{"compound": "Nd2Br3", "space_group": "C2/m", "method": "r²SCAN+rVV10", "nearest neighbours (Nd–Br) [Å]": 2.92}
{"compound": "C9H10AgNO2", "space_group": "P21, No. 4", "method": "r²SCAN+rVV10", "nearest neighbours (N–H) [Å]": 1.02, "nearest neighbours (C–H) [Å]": 1.08, "nearest neighbours (C–O) [Å]": 1.25, "nearest neighbours (C–C) [Å]": 1.39, "nearest neighbours (Ag–N) [Å]": 2.13}
{"compound": "La4CuAu3", "space_group": "Pmm2", "method": "r2SCAN", "nearest neighbours (Cu–Au) [Å]": 2.97, "nearest neighbours (Au–Au) [Å]": 3.11, "nearest neighbours (La–Cu) [Å]": 3.11, "nearest neighbours (La–Au) [Å]": 3.14}
{"compound": "Ag3Bi3ZrSe8", "space_group": "R-3m", "method": "r²SCAN+rVV10", "nearest neighbours (Zr–Se) [Å]": 2.73, "nearest neighbours (Ag–Se) [Å]": 2.82, "nearest neighbours (Bi–Se) [Å]": 2.93}
{"compound": "NiTeSe3", "space_group": "C2/m", "method": "r2SCAN", "nearest neighbours (Ni–Se) [Å]": 2.33, "nearest neighbours (Te–Se) [Å]": 2.77}
{"compound": "KUH2Br8", "space_group": "P-1, No. 2", "method": "r²SCAN+rVV10", "nearest neighbours (H–Br) [Å]": 1.45, "nearest neighbours (U–Br) [Å]": 2.68, "nearest neighbours (K–Br) [Å]": 3.25}
{"compound": "Sr2PtGa3", "space_group": "Pmm2, No. 25", "method": "r2SCAN", "nearest neighbours (Pt–Ga) [Å]": 2.50, "nearest neighbours (Ga–Ga) [Å]": 2.51, "nearest neighbours (Sr–Pt) [Å]": 3.33, "nearest neighbours (Sr–Ga) [Å]": 3.34}
{"compound": "Th2OsZn", "space_group": "P21/m, No. 11", "method": "r2SCAN", "nearest neighbours (Os–Zn) [Å]": 2.86, "nearest neighbours (Th–Os) [Å]": 2.86}
{"compound": "La5Pt2Bi", "space_group": "I4/mcm", "method": "r2SCAN", "nearest neighbours (La–Pt) [Å]": 3.04, "nearest neighbours (La–Bi) [Å]": 3.54}
{"compound": "CaTiSb", "space_group": "P4/nmm, No. 129", "method": "r2SCAN", "nearest neighbours (Ti–Sb) [Å]": 2.91, "nearest neighbours (Ca–Sb) [Å]": 3.14}
{"compound": "Cr2TaO6", "space_group": "P-31m, No. 162", "method": "r²SCAN+U", "nearest neighbours (Cr–O) [Å]": 1.94, "nearest neighbours (Ta–O) [Å]": 2.00}
{"compound": "Fr5AgSb2", "space_group": "R-3m, No. 166", "method": "r²SCAN+rVV10", "nearest neighbours (Ag–Sb) [Å]": 2.68, "nearest neighbours (Fr–Sb) [Å]": 3.87, "nearest neighbours (Fr–Ag) [Å]": 3.88, "nearest neighbours (Fr–Fr) [Å]": 4.08}